At the r2SCAN+rVV10 level, an NbOI2-type monolayer of NbOCl2 (at +2% biaxial strain, relaxed from a polar start) (remark: not checked against measurements) shows a 2D stress along the metal-oxygen chain axis (positive if tensile) of 2.08 N/m and a 2D stress along the halogen-bridged axis (positive if tensile) of 1.53 N/m.